DFT results

1. tetragonal LaTiGe (lanthanum titanium germanide) (P4/nmm), (001) surface plane: r²SCAN work function 2.51 eV
2. orthorhombic Mn2FeGa3 intermetallic (Cmce), (110) surface plane: r²SCAN work function 4.37 eV
3. trigonal HfMnSb2 (hafnium manganese antimonide) (P-3m1), (01-12) surface plane: r²SCAN work function 4.46 eV
4. monoclinic GaTi6N3 (gallium titanium nitride) (P21/m), (100) surface plane: r²SCAN work function 3.98 eV